SrRhZn (space group P4/nmm); DFT-PBEsol; resistivity times mean free path, ρλ (in the basal plane) 12.19 10⁻¹⁶ Ω m²; resistivity times mean free path, ρλ (along c) 32.36 10⁻¹⁶ Ω m²; Poisson's ratio (Hill average) 0.306; longitudinal speed of sound in a polycrystal 3.465 km/s; transverse speed of sound in a polycrystal 1.833 km/s; elastic Debye temperature 219.5 K
SrAgNiZn (space group R3m); DFT (r2SCAN); resistivity times mean free path, ρλ (in the basal plane) 12.34 10⁻¹⁶ Ω m²; resistivity times mean free path, ρλ (along c) 37.93 10⁻¹⁶ Ω m²
face-centered cubic Ir, under uniaxial strain of -0.75% in the [111] direction; r²SCAN+D3(BJ); resistivity times mean free path, ρλ (in the basal plane) 3.680 10⁻¹⁶ Ω m²; resistivity times mean free path, ρλ (along c) 3.755 10⁻¹⁶ Ω m²; energy relative to the unstrained cell 1.641 meV/atom; uniaxial stress, positive in tension -5.090 GPa
Ti₂Rh (space group I4/mmm); DFT (r2SCAN); resistivity times mean free path, ρλ (in the basal plane) 12.92 10⁻¹⁶ Ω m²; resistivity times mean free path, ρλ (along c) 22.20 10⁻¹⁶ Ω m²
ordered Zr₀.₅Hf₁.₅Ta (space group P4/mmm); DFT-PBEsol; resistivity times mean free path, ρλ (in the basal plane) 4.779 10⁻¹⁶ Ω m²; resistivity times mean free path, ρλ (along c) 11.86 10⁻¹⁶ Ω m²; Poisson's ratio (Hill average) 0.429
CaAuSi (space group P-6m2); DFT-PBEsol (remark: doubtful: it relaxed to a cell whose proportions differ from the given one's by over 8%); resistivity times mean free path, ρλ (in the basal plane) 18.01 10⁻¹⁶ Ω m²; resistivity times mean free path, ρλ (along c) 9.024 10⁻¹⁶ Ω m²
TiTa₃ (space group P4/mmm); DFT (r2SCAN); resistivity times mean free path, ρλ (in the basal plane) 5.073 10⁻¹⁶ Ω m²; resistivity times mean free path, ρλ (along c) 4.018 10⁻¹⁶ Ω m²
ZnSc2Hf (space group P4/mmm); DFT (r2SCAN); resistivity times mean free path, ρλ (in the basal plane) 12.22 10⁻¹⁶ Ω m²; resistivity times mean free path, ρλ (along c) 40.97 10⁻¹⁶ Ω m²
Pd2Cu (space group I4/mmm); DFT-PBEsol; resistivity times mean free path, ρλ (in the basal plane) 6.505 10⁻¹⁶ Ω m²; resistivity times mean free path, ρλ (along c) 9.484 10⁻¹⁶ Ω m²
LaAuAgGe₂ (space group I-4m2); DFT-PBEsol; resistivity times mean free path, ρλ (in the basal plane) 19.56 10⁻¹⁶ Ω m²; resistivity times mean free path, ρλ (along c) 16.17 10⁻¹⁶ Ω m²; Poisson's ratio (Hill average) 0.299; longitudinal speed of sound in a polycrystal 4.083 km/s; transverse speed of sound in a polycrystal 2.185 km/s; elastic Debye temperature 266.6 K
Ni₂ZrGe₂ (space group I4/mmm); DFT-PBEsol; resistivity times mean free path, ρλ (in the basal plane) 12.39 10⁻¹⁶ Ω m²; resistivity times mean free path, ρλ (along c) 7.821 10⁻¹⁶ Ω m²; Poisson's ratio (Hill average) 0.332; longitudinal speed of sound in a polycrystal 5.527 km/s; transverse speed of sound in a polycrystal 2.774 km/s; elastic Debye temperature 380.5 K
Hf₂MoSb (space group P4/mmm); DFT (r2SCAN); resistivity times mean free path, ρλ (in the basal plane) 14.54 10⁻¹⁶ Ω m²; resistivity times mean free path, ρλ (along c) 9.161 10⁻¹⁶ Ω m²
BaCuGa₂ (space group R-3m); DFT (r2SCAN); resistivity times mean free path, ρλ (in the basal plane) 11.85 10⁻¹⁶ Ω m²; resistivity times mean free path, ρλ (along c) 19.19 10⁻¹⁶ Ω m²
Zr₂CO (space group R-3m), at 6 GPa; DFT-PBEsol; resistivity times mean free path, ρλ (in the basal plane) 8.633 10⁻¹⁶ Ω m²; resistivity times mean free path, ρλ (along c) 21.31 10⁻¹⁶ Ω m²
BaSrCu (space group I4mm); DFT (r2SCAN); resistivity times mean free path, ρλ (in the basal plane) 16.57 10⁻¹⁶ Ω m²; resistivity times mean free path, ρλ (along c) 21.58 10⁻¹⁶ Ω m²
Y₃PdZn₂ (space group P4/mmm); DFT-PBEsol; resistivity times mean free path, ρλ (in the basal plane) 13.26 10⁻¹⁶ Ω m²; resistivity times mean free path, ρλ (along c) 26.31 10⁻¹⁶ Ω m²; Poisson's ratio (Hill average) 0.289; longitudinal speed of sound in a polycrystal 4.405 km/s; transverse speed of sound in a polycrystal 2.398 km/s; elastic Debye temperature 286.9 K